Computed values

trigonal Cd1 O6 V2 (space group #162)
functional: DFT-r2SCAN
theoretical density: 5.090 g/cc
average distance from each atom to its closest neighbor: 1.914 Å
lattice parameter a: 4.928 Å
c: 4.813 Å
⟨d⟩ from the Cd site to its 6 NNs: 2.297 Å
observed: Cd1 O6 V2 (C2/m): density = 4280 kg/m³

hexagonal Al1 Hf1 Sc1 (space group #194)
functional: DFT-r2SCAN
theoretical density: 6.815 g/cc
average distance from each atom to its closest neighbor: 2.865 Å
lattice parameter a: 4.853 Å
c: 5.983 Å
⟨d⟩ from the Sc site to its 14 NNs: 3.150 Å